compound	space group	system	method	remark	result
Ti5Si3	P63/mcm	Pb substituting for Ti (8-fold site), 1 in 30	DFT-r2SCAN	-	ΔE_sub 4.5 eV
VNi	P4/mmm	-	DFT-PBEsol	-	V/N 11 A^3/atom
MoCrPt14	P4/mmm	neutral antisite Cr on the Pt sublattice (site 1 of 5), 32-atom supercell	DFT-PBEsol	-	density of electronic states g(E) within roughly 0.4 eV on either side of the Fermi level 1.081 states/eV per atom; spin polarization near EF 22.40 %; total spin moment per cell 7.584 Bohr magnetons; max. atomic spin moment ms 2.737 Bohr magnetons
Ag2CrBr6	R-3	-	rev-vdW-DF2	doubtful: the smearing may have much effect on the result	magnetic moment per atom 0.2 μB/atom
Y2Pt5Si2	P4/mmm	neutral vacancy on the Si sublattice, 36-site supercell, all Δμ = 0 relative to the elemental phases	DFT-HSE06	doubtful: it includes the strain energy of another functional's geometry	formation enthalpy 2.4 eV
BaSrGa4O8	Imm2	Sn substitutional on Ga, 1-in-8 replacement	DFT-PBEsol	-	total spin moment per cell 0.945 Bohr magnetons; max. atomic spin moment ms 0.138 Bohr magnetons
Mo2RhPt	Pmm2	neutral antisite Pt on the Rh sublattice, 32-site supercell, all Δμ = 0 relative to the elemental phases	DFT-PBEsol	-	formation enthalpy -0.3 eV
TaW2MoP4	P-6m2	-	DFT-r2SCAN	-	formation energy -0.6 eV atom⁻¹
Co2PtNi2	I4/mmm	(110) surface, 7.3 Å film	DFT-r2SCAN	-	surface formation energy 2.3 J/m^2
Sr2CoPtO6	I4/m	(100) surface, 7.9 Å film	DFT-r2SCAN	doubtful	work function Φ 5.5 eV
B2 NiAl	-	-	DFT (LDA)	-	density of electronic states g(E) within roughly 0.4 eV on either side of the Fermi level 0.425 states/eV per atom
SrGeN2	I-42d	neutral vacancy on the Sr sublattice, 32-site supercell, all Δμ = 0 relative to the elemental phases	SevenNet-0 (machine-learned potential)	-	formation enthalpy 2.1 eV